DFT results

Task: estimate the r²SCAN+rVV10 result for a surface Si atom (bonded to 3 O, and to N of the adsorbate; 1.8 Å below the adsorbate-free surface's top heavy atom) beside reacted Zr(NMe2)4 (split into C6H18FN3Zr (with F from the slab, on O and Si) and C2H6N (on Si)) on α-cristobalite SiO₂(101) surface with 4.9 F atoms per nm² (adsorbed at an areal density of 0.61/nm²) (remark: other products may be lower).
Answer: min. Si-O bond distance 1.61 Å, longest Si-O bond distance 1.62 Å and distance from surface Si to the bonded N atom of the adsorbate 1.71 Å